DFT results

Calculations on an O atom (bonded to 2 Ga and 1 Zn; 2.63 Å from the defect) at an O vacancy holding one H (charge -1; as H on metal; the missing O was bonded to 2 Ga and 2 Zn; nearest metals Ga at 1.8 Å, Ga at 2.2 Å, Zn at 2.4 Å, Zn at 2.6 Å and Zn at 2.9 Å) in a-In–Ga–Zn–O with cation ratio In:Ga:Zn = 1:3:6 with r²SCAN (remark: such values missed their lab check; a learned potential made the glass; metals trap two of the electrons, and in HSE06 such forms are almost never as stable as charge +1) yield a quadrupole coupling C_Q of ¹⁷O of 4.52 MHz and a field-gradient asymmetry η of 0.47. Calculations on the reaction Si-CH3 + H2 → Si-H + CH4 of one molecule with one Si-CH3 bond in low-k organosilicate glass (SiCOH) with a 1:3 CH3:Si ratio (Si₃₀C₁₀O₅₅H₃₀ supercell) (attack at the Si of one SiO3C1 unit, 1.83 Å bond picked for low final-state energy, leaving C attached to 3 H and 1 Si at 110°, 111° and 112° to this bond) with r2SCAN on r2SCAN+rVV10 geometries (remark: not checked against measurements; the glass is a bond-switching model) yield an energy of the molecule beside the bond before it reacts (relative to the free gas and the empty glass) of 0.31 eV.